First-principles data

amorphous HfO2 with 6.7 F per nm², surface Hf atom (bonded to 3 O and 3 F; 2.7 Å below the adsorbate-free surface's top heavy atom) beside intact adsorbed H2O2, coverage 0.84 per nm²
functional: r2SCAN+rVV10
remark: one small patch, and a learned potential made the glass; the surface is metastable, as it has a lower form; a bond of the surface opens
shortest Hf–O bond: 1.91 Å
Hf-O bond length (max): 2.04 Å
shortest Hf–F bond: 2.14 Å
Hf-F bond length (max): 2.25 Å